Calculated properties

Compound, Case, Method, Remark, Energy relative to the preferred form with site symmetry 2 [eV], Mean radius R1 of the first coordination shell of Zr [Å], Zr offset from the regular lattice position [Å]
In-site-doped In2O3 (Ia-3) with [Zr]/([Zr] + [In]) = 1.56% (4.8×10²⁰ cm⁻³), "periodic array of neutral dopants, site beside 6 O, at the undoped r2SCAN lattice, a competing form, moved to the site beside 6 O, site symmetry -3", r²SCAN, not checked against measurements, 0.20, 2.117, 0.00